Calculated properties

| formula | case | theory | remark | result |
|---|---|---|---|---|
| bare (100) face of TiN | reaction [CH3O]* + Ru(tmm)(CO)3 → [CH3O]Ru(tmm)(CO)2* + CO (Ru(tmm)(CO)3 = tricarbonyl(trimethylenemethane)ruthenium) at a full inhibitor layer of trimethoxy(propyl)silane (bound by Si(nPr)(OMe)3 → SiC5H13O2* + CH3O*; 1.7 per nm²), less one molecule per cell,, cell footprint 1.78 nm², gas pressure set to 10 Pa | transition-state theory on rev-vdW-DF2//r2SCAN+rVV10 | not checked against measurements; a spectator ligand has slipped on or left its metal; from a constrained structure, not a true saddle; with estimated vibrations | Arrhenius activation energy of the reaction from the adsorbed state (250 °C) 1.88 eV; log10 of the rate constant of the reaction from the adsorbed state in s⁻¹ (250 °C) -5.0; log10 of the reverse rate constant in s⁻¹ (250 °C) 9.6; log10 of the reaction probability per collision (250 °C) -13.0 |
| amorphous Si<sub>3</sub>N<sub>4</sub> with 4.3 NH<sub>2</sub> and 4.3 NH per 100 Å² of surface | reaction Mo(PhEt)2 → Mo(PhEt)* + PhEt (Mo(PhEt)2 = bis(ethylbenzene)molybdenum), cell footprint 1.16 nm², gas pressure set to 10 Pa | transition-state theory on rev-vdW-DF2//r2SCAN+rVV10 | this method missed its lab check on sticking probabilities; a lower path may exist; an upper limit; crowded by its periodic images; from a constrained structure, not a true saddle; its edge-sharing tetrahedra may be unusually reactive; one patch of a glass that a learned potential made; the slab has a lower form; with estimated vibrations | Arrhenius activation energy of the reaction from the adsorbed state (250 °C) 1.83 eV; log10 of the rate constant of the reaction from the adsorbed state in s⁻¹ (250 °C) -6.5 |
| amorphous Al<sub>2</sub>O<sub>3</sub> bearing 7.2 fluorine atoms per square nanometer | reaction HfCl4 → HfCl3* + Cl*, cell footprint 1.11 nm², gas pressure set to 10 Pa | transition-state theory on r2SCAN+rVV10 | this method missed its lab check on sticking probabilities; an unconfirmed saddle; includes a rearrangement of the surface; one patch of a glass that a learned potential made; the slab has a lower form; with estimated vibrations | Arrhenius activation energy of the reaction from the adsorbed state (250 °C) 0.22 eV; log10 of the prefactor of the reaction from the adsorbed state in s⁻¹ (250 °C) 13.0; log10 of the rate constant of the reaction from the adsorbed state in s⁻¹ (250 °C) 10.8; log10 of the forward rate per site in s⁻¹, ignoring the reverse reaction (250 °C) 4.1 |
| bare Mo(110) | reaction GaMe3 → C3H8Ga* + H* (by C-H scission; GaMe3 = trimethylgallium) at a full inhibitor layer of butanethiol (bound by BuSH → C4H9S* + ½ H2; 5.9 per nm²), 1.54 nm² cell, gas at 10 Pa | transition-state theory on rev-vdW-DF2//r2SCAN+rVV10 | not checked against measurements; an unconfirmed saddle; with estimated vibrations | Arrhenius activation energy of the reaction from the adsorbed state (250 °C) 2.44 eV; log10 of the rate constant of the reaction from the adsorbed state in s⁻¹ (250 °C) -12.6; log10 of the reverse rate constant in s⁻¹ (250 °C) 3.9; log10 of the reaction probability per collision (250 °C) -26.4 |
| bare ruthenium(0001) | reaction APTES → C9H22NO3Si* + H* (by C-H scission; APTES = (3-aminopropyl)triethoxysilane), cell footprint 1.01 nm², gas pressure set to 10 Pa | transition-state theory on r2SCAN+rVV10 | this method missed its lab check on sticking probabilities; crowded by its periodic images; with estimated vibrations | Arrhenius activation energy of the reaction from the adsorbed state (250 °C) 0.30 eV; log10 of the prefactor of the reaction from the adsorbed state in s⁻¹ (250 °C) 12.6; log10 of the rate constant of the reaction from the adsorbed state in s⁻¹ (250 °C) 9.7; log10 of the reverse rate constant in s⁻¹ (250 °C) 2.1; log10 of the reaction probability per collision (250 °C) 0.0 |
| bare tungsten(110) | reaction Mo(C6H6)2 → C12H11Mo* + H* (by C-H scission) at a full inhibitor layer of butanethiol (bound by BuSH → C4H9* + S* + ½ H2; 2.7 per nm²), less one molecule per cell,, cell footprint 1.48 nm², gas pressure set to 10 Pa | transition-state theory on rev-vdW-DF2//r2SCAN+rVV10 | not checked against measurements; a higher saddle may lie on the way; a spectator ligand has slipped on or left its metal; an unconfirmed saddle; the inhibitors move aside, over an unknown barrier; with estimated vibrations | Arrhenius activation energy of the reaction from the adsorbed state (250 °C) 0.56 eV; log10 of the rate constant of the reaction from the adsorbed state in s⁻¹ (250 °C) 7.7 |
| amorphous SiO<sub>2</sub> with 4.1 OH per 100 Å² of surface | reaction O-H* + Hf(NEtMe)4 → O-Hf(NEtMe)3* + HNEtMe (Hf(NEtMe)4 = tetrakis(ethylmethylamido)hafnium) at a full inhibitor layer of trimethoxy(propyl)silane (bound by Si(nPr)(OMe)3 + H* → SiC5H13O2* + CH4O; 2.8 per nm²), less one molecule per cell,, cell footprint 1.45 nm², gas pressure set to 10 Pa | transition-state theory on r2SCAN+rVV10 | not checked against measurements; crowded by its periodic images; from a constrained structure, not a true saddle; one patch of a glass that a learned potential made; the slab has a lower form; with estimated vibrations | Arrhenius activation energy of the reaction from the adsorbed state (250 °C) 0.24 eV; log10 of the prefactor of the reaction from the adsorbed state in s⁻¹ (250 °C) 8.7; log10 of the rate constant of the reaction from the adsorbed state in s⁻¹ (250 °C) 6.4 |
| dimerized Si(100)-(2×1) slab bearing one NH<sub>2</sub> per dimer along one side of the row and one H per dimer along the other | reaction aniline → NHPh* + H* (by N-H scission, opening one of the surface's Si-Si bonds), cell footprint 1.18 nm², gas pressure set to 10 Pa | transition-state theory on r2SCAN+rVV10 | this method missed its lab check on sticking probabilities; the saddle covers only part of the step | Arrhenius activation energy of the reaction from the adsorbed state (250 °C) 1.19 eV; log10 of the prefactor of the reaction from the adsorbed state in s⁻¹ (250 °C) 11.2; log10 of the rate constant of the reaction from the adsorbed state in s⁻¹ (250 °C) -0.3; log10 of the reverse rate constant in s⁻¹ (250 °C) -0.6; log10 of the forward rate per site in s⁻¹, ignoring the reverse reaction (250 °C) -7.6 |